| Compound | Case | Method | Remark | Average energy of the lowest Zr d-like level in the conduction band referenced to the VBM [eV] | Bottom edge of the lowest conduction-band Zr d level, measured from the VBM [eV] | Upper edge of the lowest Zr d-derived band in the conduction band, above the VBM [eV] | Occupation of the first Zr d level within the conduction band [%] | Zr contribution to the lowest Zr d level in the conduction band [%] |
|---|---|---|---|---|---|---|---|---|
| rutile GeO$_{2}$ (P42/mnm) with a 6.25% Zr fraction on the Ge sublattice (2.2×10²¹ cm⁻³) | periodic array of neutral dopants, at the undoped r2SCAN lattice, no spin-orbit coupling | DFT (r2SCAN) | not checked against measurements | 4.41 | 4.28 | 4.61 | 0.0 | 62 |